{"compound": "HfZrSnSe6", "system": "sheet", "method": "LDA", "work function [eV]": 5.91}
{"compound": "ReMoS4", "system": "sheet", "method": "PBEsol", "work function [eV]": 4.52}
{"compound": "LiF2", "system": "sheet", "method": "r2SCAN", "work function [eV]": 10.28}
{"compound": "InSbTe3", "system": "2D sheet", "method": "PBE", "work function [eV]": 5.12}
{"compound": "TaSnS3Se", "system": "2D sheet", "method": "LDA", "work function [eV]": 5.50}
{"compound": "V2S3Se", "system": "sheet, +4% biaxial strain in its plane", "method": "LDA", "remark": "doubtful", "work function [eV]": 6.08}
{"compound": "TaMoSe4", "system": "2D sheet", "method": "r2SCAN", "work function [eV]": 5.56}
{"compound": "SnGe2TeS2Se3", "system": "sheet, on the lattice of SnPt2TeS2Se3", "method": "PBEsol", "remark": "doubtful", "work function [eV]": 5.65}